First-principles data

| formula | space group | case | functional | result |
|---|---|---|---|---|
| monoclinic WLaO4 | No. 15 | +2% biaxial strain in (010), no Poisson relaxation | SevenNet-0 (machine-learned potential) | E_strain 10.33 meV atom⁻¹; average in-plane stress (tensile positive) 5.628 GPa |
| rhombohedral SiCl3 | No. 148 | +0.75% shear, axes [1-100] and [11-20] | HSE06+D3 | E_strain 0.026 meV atom⁻¹; shear stress τ 0.025 GPa |
| monoclinic SnTi2Ca2O8 | No. 12 | uniaxial [001] strain of -1.5% | r2SCAN meta-GGA | E_strain 1.779 meV atom⁻¹; tension-positive uniaxial stress -2.917 GPa |
| 4H-Ge | - | under uniaxial strain of +3% in the [0001] direction, other dimensions fixed | SOGGA | E_strain 8.187 meV atom⁻¹; tension-positive uniaxial stress 4.108 GPa |